DFT results

Task: estimate the r2SCAN meta-GGA result for CuNiHf4P2 (Pm, No. 6).
Answer: density of states at the Fermi energy including spin-orbit interaction 0.62 per eV per atom and cohesive energy per atom with spin-orbit coupling (SOC) 5.86 eV/atom

Task: estimate the r2SCAN meta-GGA result for RhCrTa6 (I4/mmm, No. 139).
Answer: imaginary part of the interband dielectric function at 0.5 eV 85, imaginary part of the interband dielectric function at 0.75 eV 54, imaginary part of the interband dielectric function at 1 eV 51, imaginary part of the interband dielectric function at 1.25 eV 44, imaginary part of the interband dielectric function at 1.5 eV 34 and imaginary part of the interband dielectric function at 2 eV 23

Q: What does r2SCAN+rVV10 give for AuFrCl3 (I4/mmm, No. 139)?
A: The average Bader volume per Fr atom is 41.6 Å^3, the average Bader volume per Au atom is 20.4 Å^3 and the average Bader volume per Cl atom is 28.9 Å^3.

Task: estimate the r2SCAN meta-GGA result for Fe8W3Zr (P3m1, No. 156).
Answer: abs(m_spin) on Zr (SOC) 0.29 Bohr magnetons and total spin moment M_spin with spin–orbit coupling (SOC) 19.71 μB per formula unit

Task: estimate the r2SCAN meta-GGA result for CdYb (Pm-3m, No. 221).
Answer: real part of the dielectric constant at a wavelength of 633 nm -4.0 and ε″(633 nm) 8.8

Task: estimate the r2SCAN meta-GGA result for Cu11NiCa (C2/m, No. 12).
Answer: elastic tensor component C44 80.5 GPa, elastic tensor component C55 45.5 GPa, elastic tensor component C66 38.2 GPa, elastic tensor component C15 -3.5 GPa, elastic tensor component C25 -2.0 GPa and elastic tensor component C35 -0.8 GPa

Task: estimate the r2SCAN meta-GGA result for Ir5Y3B2 (P4/mbm, No. 127).
Answer: R at λ = 450 nm 45 %, R at λ = 550 nm 54 %, R at λ = 633 nm 58 % and R at λ = 650 nm 57 %

Q: What does r2SCAN meta-GGA give for La4Rh (I41/amd)?
A: The N_5d(EF) of La in states/(eV·La atom) is 0.89, the N_4f(EF) of La in states/(eV·La atom) is 0.090 and the N_4d(EF) of Rh in states/(eV·Rh atom) is 0.13.

Q: What does r2SCAN+U give for VUBiO6 (P-31c, No. 163)?
A: The average Bader volume per Bi atom is 18.1 Å^3, the average Bader volume per U atom is 14.4 Å^3, the average Bader volume per V atom is 7.9 Å^3 and the average Bader volume per O atom is 14.2 Å^3.

Task: estimate the r2SCAN meta-GGA result for FePd2Se2 (Ibam).
Answer: relative change in magnetic moment per unit volumetric strain, (dM/M)/(dV/V) 1.06 and hydrostatic bulk modulus 91.4 GPa

Task: estimate the r2SCAN+U result for SnFeBa2O6 (P4/mmm, No. 123).
Answer: net magnetic moment μ 0.4 μB/atom

Task: estimate the r2SCAN+rVV10 result for C12H26Br2N2O2 (P-1).
Answer: EFG tensor eigenvalue Vzz for O -16.8 ×10²¹ V/m², quadrupole asymmetry parameter for oxygen 0.87, O quadrupolar coupling constant CQ (absolute value) 10.4 MHz, highest nuclear quadrupole resonance frequency of oxygen 2.82 MHz, EFG tensor eigenvalue Vzz for N 2.18 ×10²¹ V/m² and quadrupole asymmetry parameter for nitrogen 0.89